First-principles data

At the DFT (PBEsol) level, trigonal In3P2Sb [P3m1, trigonal] shows an elastic constant C44 of 20.92 GPa.

According to MS2, hexagonal InSn intermetallic [P63/mmc, hexagonal] (remark: doubtful) has a mean Fermi velocity of 11.05 10⁵ m/s.

At the DFT (r2SCAN) level, perovskite RbMnF3 shows a largest spin moment on one atom of 4.573 μB.

According to DFT (PBE), tetragonal FeCo7 intermetallic [P4/mmm, tetragonal] ([100] axis strained uniaxially by -1%) has a computed band gap of 0.0 eV.

At the MS2 level, Ag2In [P63/mmc] (remark: doubtful: it includes the strain energy of another functional's geometry) shows an energy of formation of 0.0 eV/atom.

At the DFT (PBE) level, Zn3SSeTe [P3m1] shows an energy of formation of -0.6 eV/atom.

At the RPBE+SOC level, trigonal molybdenum iridium silicide (MoIr2Si6) [P-3m1, trigonal] (under an applied pressure of 5 GPa) shows a computed band gap of 0.0 eV.

According to DFT (PBEsol), rhombohedral ordered Cd0.2Mg0.8S [R3m, rhombohedral] has a mean electron mass of 0.24 m_e.

According to DFT (PBEsol), rhombohedral AlBN2 [R3m, rhombohedral] has an energy of formation of -1.0 eV/atom.

According to PBE+D4, a freestanding sheet of Sb2Se3 has an ionization energy of 5.4 eV.

At the PBE+D3(BJ) level, cubic SrPb3 intermetallic [Pm-3m, cubic] shows an energy of formation of -0.4 eV/atom.

At the RPBE level, rhombohedral yttrium scandium aluminum nitride (YSc2Al2N5) [R-3m, rhombohedral] shows a mean electron mass of 0.31 m_e.